Computed values

ScZrRuIr (No. 216), Nb atom occupying a Sc lattice site, 1 in every 8 substituted by r²SCAN → substitution energy E_sub 1.8 eV
PdAl2 (No. 225), Zr atom occupying an Al lattice site, 1 in every 16 substituted by AM05 (remark: doubtful: it includes the strain energy of another functional's geometry) → substitution energy E_sub 0.8 eV
AgBS2 (R3c), K substituting for Ag, 1 in 6 by LDA (remark: doubtful: it includes the strain energy of another functional's geometry) → substitution energy E_sub -2.4 eV
Ca2CoC2N2 (No. 72), Al atom occupying a Co lattice site, 1 in every 4 substituted by r2SCAN+rVV10 → substitution energy E_sub 1.8 eV
HfNb3CN2 (No. 5), Sb atom occupying a Nb lattice site (site 3 of 3), 1 in every 15 substituted by N12 (remark: doubtful: it includes the strain energy of another functional's geometry) → substitution energy E_sub 4.4 eV
Pd8AuSn2 (No. 2), Ga atom occupying a Sn lattice site, 1 in every 6 substituted by MACE-MPA-0 (machine-learned potential) → substitution energy E_sub -0.1 eV
Ba2SrSeO6 (No. 225), Br atom occupying an O lattice site, 1 in every 24 substituted by GGA-PBEsol → substitution energy E_sub 3.8 eV
pyrite platinum diphosphide, Co atom occupying a Pt lattice site, 1 in every 8 substituted by GGA-PBEsol → substitution energy E_sub 0.9 eV